compound  space group  theory  Voigt–Reuss–Hill shear modulus [GPa]  VRH-averaged elastic modulus E [GPa]  Poisson's ratio νH in the Hill approximation  longitudinal sound velocity vl (polycrystalline) [km/s]  shear sound speed (polycrystalline) [km/s]  θD^el [K]
TiRuGa  Imma  PET-OMat-S (machine-learned potential)  60.93  161.6  0.326  5.497  2.792  373.8
orthorhombic Rb2AuBi  Cmcm  PET-OMat-S (machine-learned potential)  6.28  16.46  0.310  1.989  1.044  100.4